Simulation summary

tetragonal BaHgSbH (P4/nmm) / HSE06 hybrid DFT / volume per atom 25.1 Å³/atom
rhombohedral CaAl2B2O7 (R32), 8 GPa / DFT (PBEsol) / volume per atom 12.2 Å³/atom
AlB2-type MnB2 (P6/mmm), -0.75% uniaxial strain along [1-100] / PBEsol+DMFT / largest persistent d-electron local moment in the paramagnet 1.787 μ_B / maximum instantaneous local moment of a d shell 2.480 μ_B
rhombohedral VSn2S3Se3 (R3), (0001) in-plane biaxial strain of +2.4% / rVV10 / computed band gap 0.00 eV
tetragonal Mg2HfZrAu4 (P4/mmm), fixed Mg2HfZrRh4 cell / SCAN+rVV10 / computed band gap 0.00 eV
monoclinic Y4Hf3ZrAs4 (C2/m) / PET-OMat-S (machine-learned potential) / bulk modulus B 92 GPa
tetragonal Mg3ZrIr4 (P4/mmm) / r2SCAN meta-GGA / ρab (phonon-limited, 300 K) 4.804 μΩ·cm / c-axis ρe-ph at 300 K 4.071 μΩ·cm / electron-phonon interaction constant lambda 0.153 / mean free path of electrons at 300 K 26.10 nm
ThCr2Si2-type SrCo2Si2 (I4/mmm), +1% biaxial strain in the (001) plane / HSE12 / volume per atom 16.3 Å³/atom